Formula  Space group  System  Functional  Ionization potential [eV]
Cd2ZnTe2Se  Cmc21  (100) surface  r²SCAN+rVV10  5.7
hexagonal YGaO3 (11-20)  P63cm, #185  -  r²SCAN+rVV10  6.1